Computed values

| formula | system | theory | remark | result |
|---|---|---|---|---|
| N_O in low-density a-InGaZnO4 (4.75 g/cm³) | on a threefold-coordinated O site with Ga (1.86, 1.89 Å) and In (2.23 Å) neighbors in the pristine host | HSE06 | a learned potential made the glass; not checked against measurements, and a related check on crystals missed; a single hole may be bound too weakly; one site in one model | acceptor level (0/−1) below Ec 1.26 eV; acceptor ionization energy (0/−1) 1.45 eV |
| amorphous indium gallium zinc oxide (In:Ga:Zn = 1:1:2 in atomic ratio) with interstitial oxygen | site whose q = 0 relaxed structure is a peroxide, cation distances 1.97 Å (Ga) and 2.05 Å (Ga) for one O, 1.92 Å (Ga) and 1.95 Å (Zn) for the other | HSE06 (relaxed in HSE06) | a learned potential made the glass; not checked against measurements, and a related check on crystals missed; the RPA puts such levels lower in energy; one site in one model; includes a lasting rearrangement of the glass | transition level (0/−2) below Ec 0.78 eV |
| (O2)_i in amorphous In–Ga–Zn–O (In:Ga:Zn = 3:2:1) | site by a void, relaxed structure for q = 0: triplet O2, zero metal coordination on each O | HSE06 (relaxed in HSE06) | a learned potential made the glass; not checked against measurements, and a related check on crystals missed; one site in one model | transition level (0/−2) below Ec 0.34 eV; acceptor level (0/−1) below Ec 0.65 eV; double acceptor level (−1/−2) below Ec 0.03 eV |
| V_O filled by two H in amorphous In-Ga-Zn-O, In:Ga:Zn = 5:1:6 | site-averaged | DD-PBE0 | a learned potential made the glass; not checked against measurements; some of its traps are shallow in r2SCAN, and may ionise in a larger cell | transition level (+2/0) below Ec -0.49 eV; EC − ε(+2/0) after any downhill hop in each charge state -0.43 eV |
| substitutional N on the O site in amorphous In-Zn-O (In:Zn = 1:3) | on a fourfold-coordinated O site with Zn (1.95, 2.00, 2.03 Å) and In (2.05 Å) neighbors in the pristine host | HISS | a learned potential made the glass; not checked against measurements, and a related check on crystals missed; one site in one model | transition level (+1/−1) below Ec 1.18 eV; transition level (+1/−1) above Ev 1.68 eV |
| V_O in a-In-Ga-Zn-O (In:Ga:Zn = 10:1:1) | 177-atom supercell, sample 3 | HISS | a learned potential made the glass; not checked against measurements; corrected for the glass's own relaxation | depth of the thermodynamic transition level ε(+2/0) below the CBM, using the most stable site for each charge -0.45 eV |
| interstitial O in amorphous In-Ga oxide (In:Ga = 1:1) | at a site where it rests at charge 0 as a peroxide ion, with O bonded to Ga at 1.92 Å, Ga at 2.08 Å, In at 2.56 Å, and O bonded to Ga at 2.07 Å, In at 2.12 Å | r2SCAN | a learned potential made the glass; not checked against measurements, and a related check on crystals missed; a single hole may be bound too weakly; one site in one model | acceptor level (0/−1) below Ec 0.55 eV; double acceptor level (−1/−2) below Ec 0.61 eV; acceptor ionization energy (0/−1) 1.25 eV; double acceptor level (−1/−2) above Ev 1.19 eV |
| substitutional N on the O site in amorphous In-Zn-O (In:Zn = 1:5) | site-averaged | r2SCAN | a learned potential made the glass; not checked against measurements, and a related check on crystals missed; the RPA puts such levels lower in energy | transition level (+1/−1) below Ec 0.41 eV |